Computed values

Crystal	Case	Method	Remark	Result
amorphous MoO$_3$ with 4.1 OH/nm² (model of the native oxide on Mo)	reaction O-H* + Hf(NO3)4 → O-Hf(NO3)3* + HNO3, surface cell area 1.46 nm²	HSE06-D3(BJ)//r2SCAN+rVV10	not checked against measurements; a structure isn't fully relaxed; one patch of a glass that a learned potential made	reaction energy from the separated reactants to the separated products -0.61 eV
one phosphorus atom incorporated substitutionally on the silicon sublattice of tetragonal MoSi$_2$ at 4.5 Å below the Mo/Si-terminated (110) surface	-	BEEF-vdW on rescaled rev-vdW-DF2 geometries	the same calculation in rev-vdW-DF2 missed its lab check on pure metals	substitutional impurity formation energy (μ_P set by gaseous PH$_3$ minus 3/2 H$_2$, μ_Si by bulk solid Si) 0.02 eV
gas-phase dissociative ionization e⁻ + SnMe(OMe) → SnMe⁺ + OCH3 + 2 e⁻	-	PBE0-D3(BJ)//ωB97X-D3(BJ)	not checked against measurements	0 K thermochemical threshold energy 9.97 eV
In-Ga-Zn oxide (amorphous, 1:3:2 metal atomic ratio)	In atom (neighbours O at 2.11, 2.12, 2.15 and 2.19 Å; H at 1.80 Å; nearest metal Zn at 3.00 Å; 1.8 Å from the defect) at interstitial H (charge -1; as H on metal; nearest metals In at 1.8 Å, Zn at 2.0 Å, In at 2.8 Å, Ga at 2.9 Å and Zn at 3.2 Å)	LAK ΔSCF on r2SCAN geometries	not checked against measurements; a learned potential made the glass; usually not the lowest form at this charge; without the cell's charged background, about 0.2 eV higher per unit of positive charge	indium 3d core-level binding energy minus its mean value in the film without defects -0.21 eV